{"formula": "amorphous InGaZnO4 (cooled at 270 K/ps)", "case": "In atom (bonded to 5 O; to 6 O without the defect; 3.49 Å from the defect) at an O vacancy holding one H (charge +1; as H on metal; the missing O was bonded to 1 In and 3 Zn; nearest metals Zn at 1.9 Å, Zn at 2.3 Å, In at 2.6 Å, Zn at 2.9 Å and Ga at 3.2 Å)", "xc": "DFT-r2SCAN", "remark": "not checked against measurements; a learned potential made the glass; includes a lasting rearrangement of the glass; without the cell's charged background, about 0.2 eV higher per unit of positive charge; with the core hole its sign may differ", "initial-state In 1s core-level binding energy shift relative to the In average in the defect-free film [eV]": -0.28, "initial-state ΔBE(In 1s) vs. the same atom without the defect [eV]": -0.39}